First-principles data

When the open step along [1-100] on the (0001) surface of Ti (P63/mmc) (unreconstructed, one layer high, from the vicinal (11-29) surface with terraces 6.5 Å wide, mean of two alternating steps, mean over the Ti atoms with 8 neighbours within 3.41 Å) is calculated with GGA-PBEsol, the displacement Δz from the ideal bulk site along the outward normal of the vicinal surface is -0.17 angstrom, the average bond length change relative to bulk is -1.8 % and the occupied d-band center relative to the Fermi level is -1.04 eV.

When the (111) facet of BeSe (#216) (Se termination, Be site 0.82 Å deeper than the outermost atom, 20.9 Å slab with Be-terminated back face, cleaved at a 2.24 Å interplanar gap, geometry optimized with 1×1 periodicity) is calculated with r²SCAN (remark: may depend on the slab's thickness), the out-of-plane displacement Δz from the bulk site (positive outward) is 0.03 angstrom, the magnitude of the lateral shift from the unrelaxed bulk position is 0.00 angstrom, the q_Bader is 1.60 e, the minimum Be-Se distance is 2.264 angstrom and the site-resolved magnetic moment is 0.00 μB.

When the (101) facet of TiO₂ (#141) (anatase structure, 17.6 Å slab, relaxed in the 1×1 cell, cut between atomic planes 1.18 Å apart, with O outermost on both sides, for the outermost O atom) is calculated with r²SCAN (remark: may depend on the slab's thickness), the out-of-plane displacement Δz from the bulk site (positive outward) is -0.02 angstrom, the magnitude of the lateral shift from the unrelaxed bulk position is 0.23 angstrom, the q_Bader is -1.04 e and the minimum O-Ti distance is 1.817 angstrom.

We ran GGA-PBEsol on the step along [011] on the (100) surface of Pt (Fm-3m) (unreconstructed, one layer high, from the vicinal (11 -1 1) surface with terraces 15.2 Å wide, mean over the Pt atoms with 8 neighbours within 3.32 Å) and found that its displacement Δz from the ideal bulk site along the outward normal of the vicinal surface is -0.07 angstrom, its average bond length change relative to bulk is -1.0 % and its occupied d-band center relative to the Fermi level is -2.62 eV.